First-principles data

Formula & Space group & Case & Method & Result \\
\hline
MgCuVO$_4$ & Cmcm & S$_{O}$ (4-fold site), 1 in 16 & GGA-PBEsol & ΔE$_{sub}$ 2.9 eV \\
MgNi4As2 & P42/mnm & (001) surface, 7.3 Å film & r²SCAN & vacuum work function 4.7 eV \\